Q: What does r2SCAN give for carbon substituted for oxygen near the interface of amorphous Al2O3 with the (001) face of bixbyite In2O3 (6.2 Å from interface 1, on the bixbyite In2O3 side) (remark: one site in one model; a nearby site is lower; a lower state of another sort isn't counted; includes a wider rearrangement of the stack; an unsure charge correction; its depth differs with its charge; the same calculation in HSE06 missed its lab check)?
A: The transition level above valence band of bixbyite In2O3 (+6/+4) is 1.48 eV.